Calculated properties

Within r2SCAN, triclinic Na2Cu3Ge4O12 (space group #2) is found to have a nearest neighbours (Ge–O) of 1.72 Å, a nearest neighbours (Cu–O) of 1.92 Å and a nearest neighbours (Na–O) of 2.29 Å.

Within r2SCAN, orthorhombic Y3Co3Al (space group #63) is found to have a nearest neighbours (Co–Co) of 2.31 Å, a nearest neighbours (Co–Al) of 2.48 Å and a nearest neighbours (Y–Co) of 2.81 Å.

Within r2SCAN, monoclinic Ag2PO4 (space group #11) is found to have a nearest neighbours (P–O) of 1.51 Å and a nearest neighbours (Ag–O) of 2.11 Å.

rhombohedral Sn3PS4Cl3 (space group #146) was studied in r2SCAN+rVV10, where its nearest neighbours (P–S) equals 2.03 Å and its nearest neighbours (Sn–Cl) equals 2.50 Å.

Within r2SCAN, tetragonal Fe4Ni15Rh (space group #123) is found to have a nearest neighbours (Fe–Ni) of 2.48 Å, a nearest neighbours (Ni–Ni) of 2.48 Å and a nearest neighbours (Ni–Rh) of 2.50 Å.

C14H20N4S (space group P21) was studied in r2SCAN+rVV10, where its nearest neighbours (H–N) equals 1.04 Å, its nearest neighbours (C–H) equals 1.08 Å, its nearest neighbours (C–N) equals 1.30 Å, its nearest neighbours (N–N) equals 1.33 Å and its nearest neighbours (C–S) equals 1.71 Å.

triclinic NiFe2Ti3(PO4)6 (space group #1) was studied in r2SCAN+U, where its nearest neighbours (P–O) equals 1.48 Å, its nearest neighbours (Ti–O) equals 1.86 Å, its nearest neighbours (Ni–O) equals 1.97 Å and its nearest neighbours (Fe–O) equals 2.10 Å.

Within r2SCAN, monoclinic Y6CuS5 (space group #12) is found to have a nearest neighbours (Y–Cu) of 2.74 Å and a nearest neighbours (Y–S) of 2.78 Å.

trigonal BiCdPuO6 (space group #163) was studied in r2SCAN+U, where its nearest neighbours (Pu–O) equals 2.01 Å, its nearest neighbours (Bi–O) equals 2.34 Å and its nearest neighbours (Cd–O) equals 2.36 Å.

cubic MgCuAgZn (space group #216) was studied in r2SCAN, where its nearest neighbours (Cu–Zn) equals 2.70 Å, its nearest neighbours (Mg–Ag) equals 2.70 Å and its nearest neighbours (Mg–Cu) equals 2.70 Å.

triclinic Ni7Pt2Cu (space group #2) was studied in r2SCAN, where its nearest neighbours (Ni–Ni) equals 2.49 Å, its nearest neighbours (Ni–Pt) equals 2.51 Å and its nearest neighbours (Ni–Cu) equals 2.53 Å.

tetragonal HoMn2Ge2 (space group #139) was studied in r2SCAN, where its nearest neighbours (Ge–Ge) equals 2.50 Å, its nearest neighbours (Mn–Ge) equals 2.50 Å and its nearest neighbours (Ho–Ge) equals 3.13 Å.

AlHI (space group P-1) was studied in r2SCAN+rVV10, where its nearest neighbours (Al–H) equals 1.67 Å and its nearest neighbours (Al–I) equals 2.61 Å.

hexagonal Mg2PdSn (space group #194) was studied in r2SCAN, where its nearest neighbours (Pd–Sn) equals 2.67 Å and its nearest neighbours (Mg–Pd) equals 2.79 Å.

Within r2SCAN, tetragonal Y2MnPd3Si4 (space group #115) is found to have a nearest neighbours (Si–Si) of 2.34 Å, a nearest neighbours (Pd–Si) of 2.44 Å, a nearest neighbours (Mn–Si) of 2.49 Å and a nearest neighbours (Y–Si) of 3.10 Å.

Within r2SCAN, monoclinic Hf6P2N (space group #12) is found to have a nearest neighbours (Hf–N) of 2.21 Å and a nearest neighbours (Hf–P) of 2.64 Å.

Within r2SCAN, tetragonal MgAu6Ge (space group #123) is found to have a nearest neighbours (Au–Au) of 2.89 Å, a nearest neighbours (Mg–Au) of 2.89 Å and a nearest neighbours (Au–Ge) of 2.91 Å.

rhombohedral K2PbBeBr6 (space group #146) was studied in r2SCAN+rVV10, where its nearest neighbours (Be–Br) equals 2.09 Å, its nearest neighbours (Pb–Br) equals 2.78 Å and its nearest neighbours (K–Br) equals 3.18 Å.

Within r2SCAN+rVV10, Y4SiPTe2 (space group P2/m) is found to have a nearest neighbours (Y–P) of 2.84 Å, a nearest neighbours (Y–Si) of 2.84 Å and a nearest neighbours (Y–Te) of 3.12 Å.

Within r2SCAN, orthorhombic LaYPdAg (space group #38) is found to have a nearest neighbours (La–Pd) of 2.95 Å, a nearest neighbours (Pd–Ag) of 2.97 Å and a nearest neighbours (Y–Ag) of 3.01 Å.

monoclinic La4RhPtBr2 (space group #10) was studied in r2SCAN+rVV10, where its nearest neighbours (La–Rh) equals 2.82 Å, its nearest neighbours (La–Pt) equals 2.89 Å and its nearest neighbours (La–Br) equals 3.35 Å.

cubic Sr7Cu44As23 (space group #225) was studied in r2SCAN, where its nearest neighbours (Cu–As) equals 2.43 Å and its nearest neighbours (Sr–As) equals 3.18 Å.

Within r2SCAN+rVV10, monoclinic CsTlCdSe2 (space group #12) is found to have a nearest neighbours (Cd–Se) of 2.66 Å, a nearest neighbours (Tl–Se) of 2.96 Å and a nearest neighbours (Cs–Se) of 3.58 Å.

Tl6SCl4 (space group P4/mnc) was studied in r2SCAN+rVV10, where its nearest neighbours (Tl–S) equals 2.81 Å and its nearest neighbours (Tl–Cl) equals 3.15 Å.

tetragonal CaHfO3 (space group #140) was studied in r2SCAN, where its nearest neighbours (Hf–O) equals 2.05 Å and its nearest neighbours (Ca–O) equals 2.48 Å.

monoclinic CaPaCl6 (space group #12) was studied in r2SCAN+rVV10, where its nearest neighbours (Pa–Cl) equals 2.64 Å and its nearest neighbours (Ca–Cl) equals 2.72 Å.

Within r2SCAN, tetragonal Mg2Rh3Ga (space group #123) is found to have a nearest neighbours (Rh–Ga) of 2.58 Å and a nearest neighbours (Mg–Rh) of 2.66 Å.

orthorhombic ScCo (space group #63) was studied in r2SCAN, where its nearest neighbours (Co–Co) equals 2.19 Å and its nearest neighbours (Sc–Co) equals 2.75 Å.

Within r2SCAN, tetragonal TaNi2Cu (space group #139) is found to have a nearest neighbours (Ni–Cu) of 2.58 Å and a nearest neighbours (Ta–Ni) of 2.58 Å.

cubic Hf4Cu2O (space group #227) was studied in r2SCAN, where its nearest neighbours (Hf–O) equals 2.26 Å and its nearest neighbours (Hf–Cu) equals 2.64 Å.

Y2Pd5Cu (space group Pbam) was studied in r2SCAN, where its nearest neighbours (Pd–Cu) equals 2.78 Å and its nearest neighbours (Y–Pd) equals 2.83 Å.

Within r2SCAN+rVV10, trigonal Ba3Pt2Zn2As4 (space group #164) is found to have a nearest neighbours (Pt–As) of 2.48 Å, a nearest neighbours (Zn–As) of 2.57 Å, a nearest neighbours (Ba–As) of 3.28 Å and a nearest neighbours (Ba–Pt) of 3.44 Å.